First-principles data

## HfCuSn [#186]
r2SCAN results
interband ε_2 at 0.5 eV: 28
interband ε_2 at 0.75 eV: 24
interband ε_2 at 1 eV: 22
interband ε_2 at 1.25 eV: 21
interband ε_2 at 1.5 eV: 27
interband ε_2 at 2 eV: 18

## Rh5CuGa4 [#123]
r2SCAN results
interband ε_2 at 3 eV: 13
interband ε_2 at 5 eV: 4.9